Simulation summary

At the r2SCAN+rVV10 level, BiAu2Sb2 (space group R-3m) shows an interband ε2 (0.5 eV) of 81, an interband ε2 (0.75 eV) of 49, an interband ε2 (1 eV) of 30, an interband ε2 (1.25 eV) of 26, an interband ε2 (1.5 eV) of 24 and an interband ε2 (2 eV) of 21.
According to r²SCAN, Zn2CoY3 (space group Pnma) has a mean Bader basin volume (Y) of 17.9 Å³, a mean Bader basin volume (Co) of 26.1 Å³ and a mean Bader basin volume (Zn) of 25.9 Å³.